Q: What does r²SCAN+D3(BJ) give for the (0001) surface of Sr3IrN3 (P63/m) (5.2 Å film)?
A: The mean density of states in a window of roughly ±0.2 eV centred on E_F is 1.069 states/eV per atom.

Task: estimate the r²SCAN-L result for Ba₃Pd₇In₂(100) (C2/m, No. 12) (9.4 Å film).
Answer: calculated band-gap energy 0.0 eV